When lutetium molybdate in #15 is calculated with DFT (r2SCAN), the energy offset between the first and second valence bands is 0.00 eV.
We ran DFT (r2SCAN) on YMg7 in #139 and found that its number of electrons in occupied 4d states per Y atom is 3.0 and its yttrium 4d band centre (filled states only, Fermi level at zero) is -1.09 eV.